{"compound": "amorphous-phase InGaZnO4", "system": "O atom (bonded to 3 In and 1 Zn; 2.80 Å from the defect) at an O vacancy holding two H (charge 0; as two H on metals; the missing O was bonded to 2 In, 1 Ga and 1 Zn; nearest metals Ga at 2.1 Å, In at 2.2 Å, Zn at 2.3 Å, In at 2.5 Å and Zn at 3.2 Å)", "method": "LAK on r2SCAN geometries", "remark": "such values missed their lab check; a learned potential made the glass", "¹⁷O quadrupolar coupling constant C_Q [MHz]": -1.30}
{"compound": "a-In–Ga–Zn–O with cation ratio In:Ga:Zn = 1:2:1", "system": "O atom (bonded to 2 Ga and 2 Zn at 1.81 to 2.32 Å), quenched structure 2, no defects", "method": "r2SCAN with semicore states", "remark": "such values missed their lab check; a learned potential made the glass", "¹⁷O quadrupolar coupling constant C_Q [MHz]": 4.01}
{"compound": "amorphous-phase In2O3", "system": "O atom (bonded to 4 In; 3.09 Å from the defect) at an O vacancy (charge +2; the missing O was bonded to 4 In; nearest metals In at 2.2 Å, In at 2.4 Å, In at 2.4 Å, In at 2.7 Å and In at 4.0 Å)", "method": "LAK on r2SCAN geometries", "remark": "such values missed their lab check; a learned potential made the glass", "¹⁷O quadrupolar coupling constant C_Q [MHz]": -1.58}
{"compound": "a-In–Ga–Zn–O with cation ratio In:Ga:Zn = 3:2:1", "system": "O atom (bonded to 2 In and 1 Ga; 3.44 Å from the defect) at interstitial H (charge -1; as H on metal; nearest metals Ga at 1.6 Å, In at 2.5 Å, In at 2.7 Å, Ga at 3.2 Å and Ga at 3.3 Å)", "method": "LAK on r2SCAN geometries", "remark": "such values missed their lab check; a learned potential made the glass; usually not the lowest form at this charge; includes a lasting rearrangement of the glass", "¹⁷O quadrupolar coupling constant C_Q [MHz]": 4.98}
{"compound": "amorphous indium zinc oxide with an atomic In:Zn ratio of 2:1", "system": "O atom (bonded to 2 In and 2 Zn; 3.92 Å from the defect) at an O vacancy (charge 0; the missing O was bonded to 2 In and 2 Zn; nearest metals In at 1.7 Å, Zn at 2.2 Å, In at 2.4 Å, Zn at 2.6 Å and Zn at 3.3 Å)", "method": "r2SCAN", "remark": "such values missed their lab check; a learned potential made the glass", "¹⁷O quadrupolar coupling constant C_Q [MHz]": 2.10, "quadrupolar asymmetry parameter η_Q": 0.75}
{"compound": "amorphous In-Ga-Zn oxide (In:Ga:Zn = 3:1:1)", "system": "O atom (bonded to 2 In and 2 Zn; 3.81 Å from the defect) at an O vacancy (charge +2; the missing O was bonded to 3 In; nearest metals In at 2.1 Å, In at 2.2 Å, In at 2.3 Å, In at 3.2 Å and In at 3.3 Å)", "method": "r2SCAN", "remark": "such values missed their lab check; a learned potential made the glass", "¹⁷O quadrupolar coupling constant C_Q [MHz]": 2.30, "quadrupolar asymmetry parameter η_Q": 0.68}
{"compound": "amorphous In-Ga-Zn oxide (In:Ga:Zn = 1:1:4)", "system": "O atom (bonded to 1 In and 3 Zn at 1.97 to 2.15 Å), defect-free, quenched sample 2", "method": "HSE06 on r2SCAN geometries", "remark": "such values missed their lab check; a learned potential made the glass", "¹⁷O quadrupolar coupling constant C_Q [MHz]": 2.27}
{"compound": "a-In–Ga–Zn–O with cation ratio In:Ga:Zn = 1:3:2", "system": "O atom (bonded to 1 In, 1 Ga and 2 Zn; 2.96 Å from the defect) at an O vacancy holding two H (charge +2; as one H on metal and a hydroxyl; the missing O was bonded to 2 Ga and 1 Zn; nearest metals Ga at 1.7 Å, Zn at 1.9 Å, Ga at 2.5 Å, Ga at 3.1 Å and In at 3.5 Å)", "method": "HSE06 on r2SCAN geometries", "remark": "such values missed their lab check; a learned potential made the glass", "¹⁷O quadrupolar coupling constant C_Q [MHz]": -4.56}
{"compound": "a-In–Ga–Zn–O with cation ratio In:Ga:Zn = 3:1:2", "system": "O atom (bonded to 2 In and 1 Zn at 2.01 to 2.12 Å), quenched structure 5, no defects", "method": "LAK on r2SCAN geometries", "remark": "such values missed their lab check; a learned potential made the glass", "¹⁷O quadrupolar coupling constant C_Q [MHz]": 5.24}
{"compound": "amorphous indium gallium oxide with an atomic In:Ga ratio of 1:1", "system": "O atom (bonded to 4 In at 2.16 to 2.32 Å), quenched structure 4, no defects", "method": "LAK on r2SCAN geometries", "remark": "such values missed their lab check; a learned potential made the glass", "¹⁷O quadrupolar coupling constant C_Q [MHz]": -1.86}
{"compound": "amorphous In-Ga-Zn oxide (In:Ga:Zn = 5:1:6)", "system": "O atom (bonded to 3 In and 1 Zn; 3.18 Å from the defect) at interstitial H (charge -1; as a hydroxyl; nearest metals Zn at 2.3 Å, Zn at 2.4 Å, Zn at 2.8 Å, Zn at 2.8 Å and In at 2.8 Å)", "method": "HSE06 on r2SCAN geometries", "remark": "such values missed their lab check; a learned potential made the glass; it may ionize in a larger cell; metals trap two of the electrons, and in HSE06 such forms are almost never as stable as charge +1; includes a lasting rearrangement of the glass", "¹⁷O quadrupolar coupling constant C_Q [MHz]": -1.68}
{"compound": "amorphous Ga2O3", "system": "O atom (bonded to 3 Ga; 3.69 Å from the defect) at interstitial H (charge -1; as H on metal; nearest metals Ga at 1.7 Å, Ga at 1.8 Å, Ga at 2.6 Å, Ga at 3.2 Å and Ga at 3.4 Å)", "method": "r2SCAN", "remark": "such values missed their lab check; a learned potential made the glass; usually not the lowest form at this charge", "¹⁷O quadrupolar coupling constant C_Q [MHz]": 5.03, "quadrupolar asymmetry parameter η_Q": 0.22}